DFT results

Rb3NbSe3Te in R3m by vdW-DF3-opt2 -> volume 36.1 Å³/atom
Fr2MnI2Cl4 in I4/mmm by PBEsol (remark: doubtful: the cell and its end members may not have kept one structure) -> energy of mixing from Fr2MnCl6 and Fr2MnI6 in the Fm-3m structure 3.566 meV/atom
rhombohedral SrNiAuZn in #160 by HSE06 -> density of states within about 0.2 eV of the Fermi level 0.365 states/eV per atom, mean Fermi velocity 6.925 10⁵ m/s
tetragonal VPt2Ag in #123 by HISS -> volume 14.9 Å³/atom
rock-salt SnTe in Fm-3m, -0.75% uniaxial strain along [001] by PBEsol (remark: doubtful; without LO-TO splitting) -> top optical phonon 38 cm-1; vs lab value: unstrained SnTe (rock salt, Fm-3m): zone-centre TO phonon 3.2 meV (4 K)
rhombohedral GeSi3 in #160, (0001) plane strained biaxially by -0.8% by LDA -> computed smallest direct gap 1.188 eV
tetragonal Ti4IrAu in #123 by LDA (VWN) -> density of states within about 0.2 eV of the Fermi level 0.520 states/eV per atom
MoSi2-type Zr2Pd by EAM (force field) -> lowest optical phonon at the zone centre (negative if imaginary) 144.5 cm⁻¹